formula; symmetry; theory; net magnetization [Bohr magnetons per atom]
Gd4BCl5; C2/m; r2SCAN+rVV10; 0.00
GaAgPu; P-6m2; r2SCAN; 1.83
Hf3PaLi4S8; R-3m; r2SCAN; 0.00
CaCu5-type Fe5Y; P6/mmm; r2SCAN; 2.02
TaWTeSe3; Pm; r2SCAN+rVV10; 0.00
Rb2VO8P2; P212121; r2SCAN+U; 0.08
SrCoIrAs2; I-4m2; r2SCAN; 0.00
CoNpC2; Amm2; r2SCAN; 0.00
Pd14MnHf; P4/mmm; r2SCAN; 0.35
NbUPbO6; P-31c; r2SCAN+U; 0.11
C9H7BrCuN3O2; P-1; r2SCAN+rVV10; 0.00
MnAl2; Cmmm; r2SCAN; 0.00
Ra4GdIr3O12; R-3m; r2SCAN; 0.00
La2YRh; Pnma; r2SCAN; 0.13
CrZrGe2; Pbam; r2SCAN; 0.00
TiMnRh2; P4/mmm; r2SCAN; 1.22
SnPd14Mn; P4/mmm; r2SCAN; 0.40
SnZnTi4; Pmmn; r2SCAN; 0.00
RuHg2F6; C2/m; r2SCAN+rVV10; 0.00
Cu2Co7Zr3; R-3m; r2SCAN; 0.55
MoVNbTa; F-43m; r2SCAN; 0.00
FeTi5P6O24; P1; r2SCAN+U; 0.00
MnSr2Te2F2; P-4m2; r2SCAN; 0.00
PaKTe2Cl; P21/m; r2SCAN+rVV10; 0.00